Calculated properties

## Ba<sub>2</sub>Ti<sub>2</sub>O<sub>5</sub> in P4/mmm, (001) surface
DFT (r2SCAN) results
remark: on (001), next to Ba, O and Ti
DFT-r2SCAN reaction barrier for H<sub>2</sub> dissociation starting from the free molecule and clean surface: 0.433 eV
r²SCAN co-adsorption energy of adjacent H<sub>2</sub> fragments: -0.37 eV
r2SCAN saddle-point energy for H<sub>2</sub> dissociation: 0.43 eV

## Cu<sub>2</sub>ZnSnTe<sub>2</sub>Se<sub>2</sub> in C2, (100) surface
DFT (r2SCAN) results
remark: on (100), next to Cu and Se
DFT-r2SCAN reaction barrier for H<sub>2</sub> dissociation starting from the free molecule and clean surface: 1.662 eV
r²SCAN co-adsorption energy of adjacent H<sub>2</sub> fragments: 1.52 eV
r2SCAN saddle-point energy for H<sub>2</sub> dissociation: 1.66 eV

## MnCo2Ga4 in P4/mmm, (112) surface
DFT (r2SCAN) results
remark: on (112), nearest to Co
DFT-r2SCAN reaction barrier for H<sub>2</sub> dissociation starting from the free molecule and clean surface: 0.02 eV

## Mg4Zr3 in I4/mmm, (001) surface
DFT (r2SCAN) results
remark: on the first side of (001), nearest to Mg
DFT-r2SCAN reaction barrier for H<sub>2</sub> dissociation starting from the free molecule and clean surface: 0.696 eV
r2SCAN saddle-point energy for H<sub>2</sub> dissociation: 0.70 eV

## TaGeAs in P4/nmm, (001) surface
DFT (r2SCAN) results
remark: on (001), next to As and Ta
DFT-r2SCAN reaction barrier for H<sub>2</sub> dissociation starting from the free molecule and clean surface: 0.84 eV
r²SCAN co-adsorption energy of adjacent H<sub>2</sub> fragments: 0.09 eV
r2SCAN saddle-point energy for H<sub>2</sub> dissociation: 0.84 eV

## HfTi2N3 in P-3m1, (01-12) surface
DFT (r2SCAN) results
remark: on (01−12), next to Hf
DFT-r2SCAN reaction barrier for H<sub>2</sub> dissociation starting from the free molecule and clean surface: 0.289 eV
r2SCAN activation energy for dissociation of adsorbed H<sub>2</sub>: 0.41 eV
r2SCAN saddle-point energy for H<sub>2</sub> dissociation: 0.29 eV
r²SCAN co-adsorption energy of adjacent H<sub>2</sub> fragments: -0.80 eV

## BeSnP<sub>2</sub> in I-42d, (110) surface
DFT (r2SCAN) results
remark: on (110), nearest to P and Sn
DFT-r2SCAN reaction barrier for H<sub>2</sub> dissociation starting from the free molecule and clean surface: 0.202 eV
r2SCAN saddle-point energy for H<sub>2</sub> dissociation: 0.20 eV

## Nb<sub>3</sub>O in R-3c, (10-14) surface
the study of a molecule's splitting in DFT (r2SCAN, on a path from the gas that only a learned potential relaxed) results
remark: on (10−14)
DFT-r2SCAN reaction barrier for H<sub>2</sub> dissociation starting from the free molecule and clean surface: 0 eV

## Gd<sub>3</sub>MgO in Pm-3m, (100) surface
DFT (r2SCAN) results
remark: on the Gd2O side of (100), with the saddle 0.05 eV below the gas
DFT-r2SCAN reaction barrier for H<sub>2</sub> dissociation starting from the free molecule and clean surface: 0 eV

## Sc<sub>3</sub>SbTe<sub>2</sub> in Immm, (100) surface
DFT (r2SCAN) results
remark: on the ScTe side of (100), with the saddle 0.22 eV below the gas
DFT-r2SCAN reaction barrier for H<sub>2</sub> dissociation starting from the free molecule and clean surface: 0 eV

## Mn$_{2}$YB$_{6}$(121) in Immm
DFT (r2SCAN) results
remark: on (121), with the saddle 0.12 eV below the gas
DFT-r2SCAN reaction barrier for H<sub>2</sub> dissociation starting from the free molecule and clean surface: 0 eV

## AgIn<sub>3</sub>P<sub>2</sub>Te<sub>2</sub> in P-4m2, (114) surface
DFT (r2SCAN) results
remark: on (114), next to In and P
DFT-r2SCAN reaction barrier for H<sub>2</sub> dissociation starting from the free molecule and clean surface: 0.812 eV
r2SCAN activation energy for dissociation of adsorbed H<sub>2</sub>: 0.87 eV
r2SCAN saddle-point energy for H<sub>2</sub> dissociation: 0.81 eV
r²SCAN co-adsorption energy of adjacent H<sub>2</sub> fragments: -0.35 eV